HSEsol predicts that LuGaN₂ in P3m1, No. 156 has a net magnetic moment of 0.00 μB/atom.
r2SCAN+U predicts that Cs₂Mn₃F₈ in P3̄m1, No. 164 (remark: the magnetic order is undecided) has a net magnetic moment of 0.38 μB/atom.